Simulation summary

At the HISS level, the point defect Os_Hf in baddeleyite-type HfO₂ (total magnetization (μB): 1 for q = -3, 0 for q = -4, metastable minimum for q = -3) (remark: one charge is never the lowest (negative U); the host also self-traps holes; such values missed their lab check) shows a vertical emission energy for radiative capture of a hole by the defect in charge state -4 of 4.08 eV and a vertical photoionisation energy for hole release from charge state -3 of 6.13 eV.
At the PBEsol on r²SCAN+rVV10 geometries level, the Ca₃Ti₂O₇ member of the Ruddlesden-Popper homologous series ((001) film at 0% biaxial strain, space group Cmc21, the ideal Ruddlesden-Popper cell's axes a ≤ b) (remark: not checked against measurements) shows an avg. O Born effective charge (BEC, aa component) of -2.95 e, an average Born effective charge of O along the b axis of -2.95 e and a ⟨Z*cc⟩ of O of -2.77 e.